First-principles data

| crystal | space group | method | average volume per atom [Å3/atom] |
|---|---|---|---|
| ilmenite cadmium metastannate | R-3 | MACE-MPA-0 (machine-learned potential) | 13.5 |